Calculated properties

Q: What does rev-vdW-DF2 give for the reaction Cu(dmap)* → Cu(CH3N(CH3)CH2C(CH3)O)* + H* on Cu(111) (dmap: 1-dimethylamino-2-propoxide) (remark: the barrier may be too low, as DFT didn't follow the whole path)?
A: The d_TS(C-H), breaking bond is 1.79 Å, the magnitude of the imaginary vibrational wavenumber at the saddle point, slab kept rigid is 451 cm⁻¹, the total net Bader charge of the adsorbed species in the TS geometry is -0.13 e and the ZPE difference between transition state and initial state is -0.20 eV.

Task: estimate the HSE06 on r2SCAN geometries result for a Ga atom (bonded to 4 O; 2.48 Å from the defect) at interstitial H (charge -1; as a hydroxyl; nearest metals Zn at 2.4 Å, Zn at 2.4 Å, Ga at 2.5 Å, Zn at 2.6 Å and Ga at 2.8 Å) in amorphous oxide with a metal composition of In:Ga:Zn = 4:2:3 (remark: such values missed their lab check; a learned potential made the glass; it may ionize in a larger cell; metals trap two of the electrons, and in HSE06 such forms are almost never as stable as charge +1).
Answer: ⁷¹Ga C_Q -15.4 MHz

Q: What does ωB97X-D3(BJ) give for gaseous SrCp⁺ (singlet, cation of: (cyclopentadienyl)strontium)?
A: The net Hirshfeld charge on the Sr atom is 1.20 e and the Cp ligand charge (Hirshfeld) is -0.19 e.

Task: estimate the LAK on r2SCAN geometries result for an O atom (bonded to 1 Ga and 2 Zn; 1.86 Å from the defect) at an O vacancy holding two H (charge +2; as one H on metal and a hydroxyl; the missing O was bonded to 2 In and 2 Zn; nearest metals Zn at 1.8 Å, In at 2.1 Å, In at 2.4 Å, Zn at 3.0 Å and Ga at 3.4 Å) in amorphous oxide with a metal composition of In:Ga:Zn = 1:1:2 (remark: such values missed their lab check; a learned potential made the glass).
Answer: ¹⁷O NMR quadrupolar coupling parameter C_Q 5.13 MHz

Task: estimate the ωB97M-V//ωB97X-D3(BJ) result for gaseous CF2=C=CF2 (name: tetrafluoroallene).
Answer: change in cation energy upon geometry optimization from the neutral structure -0.85 eV

Task: estimate the r2SCAN ΔSCF on r2SCAN+rVV10 geometries result for a surface Al atom (bonded to 5 O; 1.5 Å below the adsorbate-free surface's top heavy atom) beside reacted SiHMe3 (split into C2H7Si (on Al and O) and CH3 (on Al)) on Al2O3(0001) (α phase, clean surface) (surface coverage 0.73 nm⁻²) (remark: its lab check passed, but had no case like this; other products may be lower).
Answer: ΔBE(Al 2p3/2) vs. the substrate peak 0.28 eV, initial-state contribution to the Al 2p3/2 core-level shift relative to the substrate peak 0.15 eV and relaxation contribution to the Al 2p3/2 chemical shift with respect to the substrate peak 0.13 eV

Task: estimate the DFT-LDA result for wurtzite AlN with 8.33% La on the cation sublattice ((0001) film, biaxial strain ε = +2%, one quasi-random cation arrangement in an Al44La4N48 cell) (remark: not checked against measurements).
Answer: clamped static relative permittivity perpendicular to the c axis 10.20 and clamped static relative permittivity along the c axis 12.40

Q: What does PBEsol on r2SCAN geometries give for slip by 1/2[1-10] on the (111) plane in tetragonal CuAu in P4/mmm (remark: not checked against measurements)?
A: The unstable stacking fault energy γ_usf with relaxation only normal to the slip plane is 556 mJ/m².

Task: estimate the RPBE on rescaled rev-vdW-DF2 geometries result for a substitutional In atom in the top layer of Mo(110) (remark: the same calculation in rev-vdW-DF2 missed its lab check on pure metals).
Answer: substitution energy of In for Mo (In referenced to gas-phase InH3 minus 3/2 H2, Mo to solid Mo) -2.74 eV and solute segregation energy (zero at the corresponding site 4.4 Å deep, negative where this site is more stable) -2.13 eV

Task: estimate the transition-state theory on HSE06-D3(BJ)//r2SCAN+rVV10 result for trimethylaluminium adsorbed on methyl-functionalized amorphous SiO2 (model of SiOCH) with 2.8 Si-CH3/nm² and 1.4 OH/nm² (1.45 nm² surface unit cell, gas-phase pressure of 10 Pa) (remark: not checked against measurements; one patch of a glass that a learned potential made; the slab may have a lower form).
Answer: log10 θ_mol,eq (fractional, non-reactive) at 250 °C -4.6

Q: What does transition-state theory on r2SCAN+rVV10 give for the reaction N-H* + HfI4 → N-HfI3* + HI at a full inhibitor layer of butanal (bound by butanal → C4H8O*; 0.9 per nm²) on amorphous Si3N4 with 4.3 NH2 and 4.3 NH per nm² (1.16 nm² cell, gas at 10 Pa) (remark: not checked against measurements; its edge-sharing tetrahedra may be unusually reactive; one patch of a glass that a learned potential made; the slab has a lower form; with estimated vibrations)?
A: The E_a(from adsorbed state, 250 °C) in the Arrhenius rate law is 0.52 eV, the log10 of the first-order pre-exponential factor for reaction of the adsorbed species in s⁻¹ at 250 °C is 13.1, the log10(k/s⁻¹) from the adsorbed state at 250 °C is 8.1 and the log10 of the reaction probability at 250 °C is 0.0.

Q: What does LAK on r2SCAN geometries give for an O atom (bonded to 1 In and 3 Zn; 3.91 Å from the defect) at an O vacancy (charge 0; the missing O was bonded to 1 In, 1 Ga and 2 Zn; nearest metals In at 1.5 Å, Ga at 1.8 Å, Zn at 1.8 Å, Zn at 2.8 Å and Ga at 3.7 Å) in amorphous oxide with a metal composition of In:Ga:Zn = 2:1:1 (remark: such values missed their lab check; a learned potential made the glass; the sign means little, as η is near 1)?
A: The ¹⁷O NMR quadrupolar coupling parameter C_Q is -1.69 MHz.